Simulation summary

Crystal	Case	Functional	Remark	Total electron-impact ionization cross section at 10 eV [Å²]	Total electron-impact ionization cross section at 12 eV [Å²]	Total electron-impact ionization cross section at 15 eV [Å²]	Total electron-impact ionization cross section at 20 eV [Å²]	Total electron-impact ionization cross section at 30 eV [Å²]	Total electron-impact ionization cross section at 50 eV [Å²]
gaseous ZnEt(iPr)	name: ethyl(isopropyl)zinc	binary-encounter-Bethe (BEB) theory on Hartree-Fock orbitals with an ωB97M-V threshold	not checked against measurements	0.317	0.844	2.37	6.08	11.4	15.8
gaseous Zr(vinyl)(OMe)3	name: trimethoxo(vinyl)zirconium	binary-encounter-Bethe (BEB) theory on Hartree-Fock orbitals with an ωB97M-V threshold	not checked against measurements; Hartree-Fock's electronic state may differ from DFT's	0.177	0.780	2.76	6.93	13.7	19.8
gaseous C2H5	name: ethyl radical	binary-encounter-Bethe (BEB) theory on Hartree-Fock orbitals with an ωB97M-V threshold	not checked against measurements	0.161	0.358	0.715	1.95	3.85	5.43
gaseous WCl3(OH)	name: trichloro(hydroxo)tungsten	binary-encounter-Bethe (BEB) theory on Hartree-Fock orbitals with an ωB97M-V threshold	not checked against measurements; Hartree-Fock's electronic state may differ from DFT's	0.153	0.394	1.49	4.97	9.75	13.7
gaseous AlMe2(NHtBu)	name: (tert-butylamido)dimethylaluminium	binary-encounter-Bethe (BEB) theory on Hartree-Fock orbitals with an ωB97M-V threshold	not checked against measurements	0.249	0.782	2.54	7.55	14.7	20.6
gaseous MgCl(NHMe)	name: chloro(methylamido)magnesium	binary-encounter-Bethe (BEB) theory on Hartree-Fock orbitals with an ωB97M-V threshold	not checked against measurements	0.296	0.673	2.13	4.83	8.28	10.9
gaseous ZnH(vinyl)	name: hydrido(vinyl)zinc	binary-encounter-Bethe (BEB) theory on Hartree-Fock orbitals with an ωB97M-V threshold	not checked against measurements	0.00166	0.485	1.51	3.23	5.65	7.62
gaseous CuCl(PMe3)	name: chloro(trimethylphosphine)copper	binary-encounter-Bethe (BEB) theory on Hartree-Fock orbitals with an ωB97M-V threshold	not checked against measurements; its ionization threshold is unsure; Hartree-Fock's electronic state may differ from DFT's	0.378	1.25	2.72	5.92	11.1	15.8
gaseous SiH2(CF3)	name: dihydrido(trifluoromethyl)silicon	binary-encounter-Bethe (BEB) theory on Hartree-Fock orbitals with an ωB97M-V threshold	not checked against measurements	0.0686	0.293	0.704	1.79	4.20	6.61
gaseous HfF2Cl	name: chlorodifluorohafnium	binary-encounter-Bethe (BEB) theory on Hartree-Fock orbitals with an ωB97M-V threshold	not checked against measurements; Hartree-Fock's electronic state may differ from DFT's	0.219	0.453	1.09	2.70	5.32	7.61
gaseous NiCl2(py)	name: dichloro(pyridine)nickel	binary-encounter-Bethe (BEB) theory on Hartree-Fock orbitals with an ωB97M-V threshold	not checked against measurements; Hartree-Fock's electronic state may differ from DFT's	0.00695	0.481	2.77	6.79	12.9	18.4
gaseous SeI4	name: selenium tetraiodide	binary-encounter-Bethe (BEB) theory on Hartree-Fock orbitals with an ωB97M-V threshold	not checked against measurements	0.866	3.47	8.11	14.5	21.2	24.8
gaseous AsH2I	name: iodoarsine	binary-encounter-Bethe (BEB) theory on Hartree-Fock orbitals with an ωB97M-V threshold	not checked against measurements	0.179	1.18	3.05	5.72	8.64	10.2
gaseous SiEtF2	name: ethyldifluorosilicon	binary-encounter-Bethe (BEB) theory on Hartree-Fock orbitals with an ωB97M-V threshold	not checked against measurements	0.155	0.363	0.843	2.44	5.57	8.52
gaseous SiBr(NMe2)3	name: bromotris(dimethylamino)silane	binary-encounter-Bethe (BEB) theory on Hartree-Fock orbitals with an ωB97M-V threshold	not checked against measurements	0.631	1.87	4.45	10.7	20.2	28.1
gaseous GaH2(NEt2)	name: (diethylamido)dihydridogallium	binary-encounter-Bethe (BEB) theory on Hartree-Fock orbitals with an ωB97M-V threshold	not checked against measurements	0.338	0.764	2.18	5.80	11.1	15.6
gaseous WMe6	name: hexamethyltungsten	binary-encounter-Bethe (BEB) theory on Hartree-Fock orbitals with an ωB97M-V threshold	not checked against measurements; Hartree-Fock's electronic state may differ from DFT's	0.216	0.867	2.90	8.47	16.1	22.2
gaseous GeHEt3	name: triethylgermane	binary-encounter-Bethe (BEB) theory on Hartree-Fock orbitals with an ωB97M-V threshold	not checked against measurements	0.138	0.859	2.68	7.39	14.2	19.7
gaseous ReH3	name: rhenium trihydride	binary-encounter-Bethe (BEB) theory on Hartree-Fock orbitals with an ωB97M-V threshold	not checked against measurements; Hartree-Fock's electronic state may differ from DFT's; a ground state's spin is unsure	0.107	0.378	1.34	3.15	5.24	6.54
gaseous SiMe3(nPr)	name: trimethyl(propyl)silane	binary-encounter-Bethe (BEB) theory on Hartree-Fock orbitals with an ωB97M-V threshold	not checked against measurements	0.0213	0.401	1.94	6.67	13.5	19.0
gaseous MoMeCl	name: chloro(methyl)molybdenum	binary-encounter-Bethe (BEB) theory on Hartree-Fock orbitals with an ωB97M-V threshold	not checked against measurements; Hartree-Fock's electronic state may differ from DFT's	0.213	0.742	2.34	5.21	8.68	11.2
gaseous MoCl2(CO)2	name: dicarbonyldichloromolybdenum	binary-encounter-Bethe (BEB) theory on Hartree-Fock orbitals with an ωB97M-V threshold	not checked against measurements; Hartree-Fock's electronic state may differ from DFT's	0.189	0.582	2.05	5.13	9.99	14.2
gaseous Ru(allyl)I(CO)	name: (allyl)(carbonyl)iodoruthenium	binary-encounter-Bethe (BEB) theory on Hartree-Fock orbitals with an ωB97M-V threshold	not checked against measurements; Hartree-Fock's electronic state may differ from DFT's	0.650	2.01	4.51	8.42	14.2	18.7
gaseous ZrCl3(OPh)	name: trichloro(phenoxo)zirconium	binary-encounter-Bethe (BEB) theory on Hartree-Fock orbitals with an ωB97M-V threshold	not checked against measurements; Hartree-Fock's electronic state may differ from DFT's	0.234	0.900	3.00	8.56	16.6	23.5
gaseous AlI	name: aluminium monoiodide	binary-encounter-Bethe (BEB) theory on Hartree-Fock orbitals with an ωB97M-V threshold	not checked against measurements	0.407	1.75	3.77	6.25	8.57	9.43
gaseous SbF	name: antimony monofluoride	binary-encounter-Bethe (BEB) theory on Hartree-Fock orbitals with an ωB97M-V threshold	not checked against measurements	0.401	0.960	1.69	2.79	4.28	5.26
gaseous C6H5I	name: iodobenzene	binary-encounter-Bethe (BEB) theory on Hartree-Fock orbitals with an ωB97M-V threshold	not checked against measurements	0.336	1.60	3.78	7.47	12.6	16.6
gaseous CoI2	name: cobalt diiodide	binary-encounter-Bethe (BEB) theory on Hartree-Fock orbitals with an ωB97M-V threshold	not checked against measurements; Hartree-Fock's electronic state may differ from DFT's	0.0590	1.31	4.01	7.34	11.0	13.0
gaseous Zr(iPr)Cl3	name: trichloro(isopropyl)zirconium	binary-encounter-Bethe (BEB) theory on Hartree-Fock orbitals with an ωB97M-V threshold	not checked against measurements; Hartree-Fock's electronic state may differ from DFT's	0.105	0.412	2.09	7.07	13.8	19.4
gaseous Si(CH2tBu)(OMe)3	name: trimethoxy(neopentyl)silane	binary-encounter-Bethe (BEB) theory on Hartree-Fock orbitals with an ωB97M-V threshold	not checked against measurements	0.0205	0.258	2.13	7.64	16.9	25.4
gaseous isoprene	name: 2-methyl-1,3-butadiene	binary-encounter-Bethe (BEB) theory on Hartree-Fock orbitals with an ωB97M-V threshold	not checked against measurements	0.247	0.695	1.70	4.19	8.07	11.4
gaseous GeH(OH)2	name: hydridodihydroxogermanium	binary-encounter-Bethe (BEB) theory on Hartree-Fock orbitals with an ωB97M-V threshold	not checked against measurements	0.152	0.365	0.830	2.18	4.38	6.29